Simulation summary

Within r2SCAN+rVV10 on rescaled r2SCAN geometries, the point defect F_i in Nb2N [P-31m, #162] (other low-energy F position, 6 Nb + 2 N coordination, distance to nearest ideal Nb site 2.17 Å) (remark: not checked against measurements) is found to have a relative energy (above r2SCAN's most stable site, which has F next to 4 Nb and 3 N; without zero-point energy) of 0.21 eV.